First-principles data

r2SCAN+rVV10 predicts that the reaction CHO2* + H2O → HCOOH + OH* at a full inhibitor layer of HCOOH (bound by HCOOH + OH* → CHO2* + H2O; 6.7 per nm²) on a-HfO$_2$ with a surface OH coverage of 6.7 per nm² (1.19 nm² cell) (remark: one patch of a glass that a learned potential made) has a final-state (FS) bond length of the new O–Hf bond of 2.16 angstrom.